We ran RPBE on platinum at the [11̄0] tilt Σ3 (111) symmetric coincidence-site-lattice grain boundary in BCC Mo (solute coverage of one atom per 0.69 nm²) (remark: the same calculation in r2SCAN missed its lab check) and found that its segregation energy from a substitutional site in bulk Mo (negative if bound) (most stable site) is -1.33 eV.

We ran r2SCAN on Sb at the Mo(001)/TiN(001) coincidence interface (solute replacing the most compressed Mo atom, one per 0.79 nm², 8:9 surface-cell coincidence, 45° rotation, strain on TiN -0.7% and -0.7%) (remark: not checked against measurements; an idealized interface, with no sites tried inside the TiN) and found that its segregation energy from a substitutional site in bulk Mo (negative if bound) is 0.26 eV.